* Sc3YGaN5 (Imm2): DFT-PBEsol (remark: doubtful) average ε_∞ 11.10, directionally averaged long-wavelength refractive index 3.331
* BaPbTe2 (P4/mmm, no. 123): DFT-PBEsol (remark: doubtful) average ε_∞ 13.90, directionally averaged long-wavelength refractive index 3.729
* cubic SrTiO3, +2.4% biaxial (111) strain at constant perpendicular cell length: PBEsol+U average ε_∞ 5.880, directionally averaged long-wavelength refractive index 2.425, signed birefringence (n_ε − n_ω) -0.020 [measured: unstrained SrTiO3 (Pm-3m): refractive index = 2.4028 (at 600 nm); unstrained SrTiO3 (perovskite, Pm-3m): electronic permittivity = 5.2; unstrained SrTiO3 (phase not stated): size of the birefringence = 0.001 (single crystal, 99% 18O-substituted, ferroelectric, approximate low-temperature maximum, zero field, rotating analyzer)]
* MgNbOsAl (F-43m, no. 216): N12 (remark: doubtful) average ε_∞ 27.61, directionally averaged long-wavelength refractive index 5.255
* NaBaZnSb (F-43m, no. 216): DFT-PBEsol (remark: doubtful) average ε_∞ 23.62, directionally averaged long-wavelength refractive index 4.861
* MgIn2GeN4 (I-42m, no. 121): DFT-PBEsol (remark: doubtful) average ε_∞ 6.938, directionally averaged long-wavelength refractive index 2.634
* CaTiIrAl (F-43m, no. 216): DFT-PBEsol (remark: doubtful) average ε_∞ 26.73, directionally averaged long-wavelength refractive index 5.170
* ordered Sn0.5GeSi1.5N4 (Cc, no. 9): GAM average ε_∞ 4.611, directionally averaged long-wavelength refractive index 2.147
* ordered Mg0.25Zn0.75O (Pm, no. 6), +0.75% [001] uniaxial strain: DFT-PBEsol (remark: doubtful) average ε_∞ 4.415, directionally averaged long-wavelength refractive index 2.101
* Na5AuAs2 (R-3m, no. 166): DFT-PBEsol (remark: doubtful) average ε_∞ 9.463, directionally averaged long-wavelength refractive index 3.076
* InYAl2N4 (P3m1), +3% biaxial strain in the (0001) plane: AK13 average ε_∞ 5.327, directionally averaged long-wavelength refractive index 2.308
* MgPbSSe (P-6m2, no. 187), -0.8% (0001) biaxial strain: DFT-PBEsol (remark: doubtful) average ε_∞ 10.61, directionally averaged long-wavelength refractive index 3.257